DFT results

formula; space group; system; functional; remark; workfunction [eV]
PdNi4S8(001); No. 216; film 14.2 angstroms in thickness; PBEsol; -; 5.39
SrPt2Zn4(001); No. 136; film 10.3 angstroms in thickness; HSE06; doubtful; 3.70